Calculated properties

LaLuO3 (space group P3m1), (11-20) surface, 7.5 Å film
functional: GGA-PBE
ionization energy: 4.17 eV

(010)-oriented ordered Ge0.5Si0.5O2 surface (space group Cmmm, #65), 9.3 Å film
functional: HSEsol
ionization energy: 8.85 eV

(11-20)-oriented Cd2ZnTe3 surface (space group P3m1, #156), 4.6 Å film
functional: GGA-PBE
γ_surf: 0.15 J/m²

Al3Ni2, slab cut parallel to the (0001) plane, about 10 Å thick
functional: PW91
vacuum work function: 3.87 eV

(010)-oriented Li2Ga surface (space group Cmcm, #63), 14.0 Å film
functional: GGA-PBEsol
N(E) within ~0.2 eV of E_F: 0.385 states/eV per atom

half-Heusler ZrCoSb (space group F-43m), Sn substituting for Sb, 1 in 8
functional: MACE-MPA-0 (machine-learned potential)
substitution energy E_sub: 0.69 eV

(11-20)-oriented AlN surface, 6.3 Å film
functional: PBE0@PBE
E_vac − E_CBM: 2.42 eV
experimental value: AlN (P63mc): electron affinity = 1.9 eV

MgGeTi2O6 (space group R3, #146)
functional: GW (G0W0@PBEsol)
calculated E_gap: 2.66 eV

SnSiGe2 (space group P3m1), neutral Ge vacancy (site 2 of 4), 32-atom cell, from the pure elements
functional: SevenNet-l3i5 (machine-learned potential)
energy of formation: 1.75 eV

ordered WS0.5Se1.5 (space group C2/m, #12)
functional: r2SCAN+D3(BJ)
mean spacing of neighbouring layers: 6.467 Å

Hf3Se5Te (space group R3, #146), freestanding sheet, 1 layer
functional: LDA
remark: doubtful: the gap is so narrow that the bands may be inverted
hole effective mass m_h* harmonically averaged over directions: 0.155 mₑ

(0001)-oriented corundum-type In2O3 surface (space group R-3c, #167), 19.3 Å film
functional: GGA-PBE
calculated smallest valence-to-conduction band gap at the same k-point: 1.219 eV
experimental value: bulk In2O3 (cubic, Ia-3): band gap = 2.8 eV (direct)

SnZrGe2Si2N8 (space group Pm, #6), neutral zirconium on the silicon site (Zr_Si) (site 2 of 2), 28-atom cell, from the pure elements
functional: PET-OMat-S (machine-learned potential)
energy of formation: 0.13 eV

MgZn2O3 (space group P3m1, #156), gold replacing magnesium (Au_Mg), under +0.75% of biaxial strain in the (0001) plane ({111} on the underlying cubic axes), 1 in 4
functional: GGA-PBE
total magnetization of the cell: 1 Bohr magnetons
max. atomic spin moment m_s: 0.356 Bohr magnetons

(010)-oriented ordered Hf0.5Zr0.5O2 surface (space group P21/c, #14), 9.8 Å film
functional: GGA-PBE
E_vac − E_CBM: 3.58 eV

SbAsP2 (space group P1, #1)
functional: r2SCAN+D3(BJ)
remark: doubtful: it includes the strain energy of another functional's geometry
formation energy: 0.11 eV per atom

Ru3Co2NiAl6 (space group P-3m1, #164)
functional: GGA-PBEsol
N(E) within ~0.4 eV of E_F: 0.340 states/eV per atom

CoCuGe2 (space group Pmn21), (100) surface, 8.7 Å film
functional: GGA-PBEsol
N(E) within ~0.2 eV of E_F: 0.593 states/eV per atom

ordered Zr0.5Ti0.5SSe (space group P3m1, #156), arsenic replacing sulfur (As_S) (next to 3 Ti), 1 in 8
functional: r2SCAN+D3(BJ)
calculated energy separation between the highest filled and lowest empty states: 0.000 eV

ordered MoS1.25Se0.75 (space group P3m1, #156), neutral molybdenum vacancy (V_Mo) (site 2 of 4), 36-atom cell
functional: PBE+D3(BJ)
remark: doubtful
total magnetization of the cell: 0.252 Bohr magnetons
max. atomic spin moment m_s: 0.027 Bohr magnetons

Si4C3Ge (space group Cm, #8)
functional: CHGNet 0.3.0 (machine-learned potential)
atomic volume: 12.6 A^3/atom

ScNbSi4 (space group I4/mmm, #139)
functional: GGA-PBEsol
a-axis lattice constant: 5.094 Å
unit-cell edge length c: 7.909 Å

2H-TaS2
functional: PBE+D3(BJ)
N(E) within ~0.2 eV of E_F: 0.739 states/eV per atom

ordered In0.75Al0.25As0.75Sb0.25 (space group R3m, #160), neutral aluminum on the antimony site (Al_Sb), 32-atom cell
functional: GGA-PBEsol
mean radial displacement of the defect's first coordination shell (positive outward): -0.105 Å
largest host-atom relaxation distance: 0.191 Å